DFT results

compound & symmetry & functional & heat of formation [eV per atom] \\
\hline
AgHg2AlSe2S2 & No. 1 & r2SCAN meta-GGA & -0.51 \\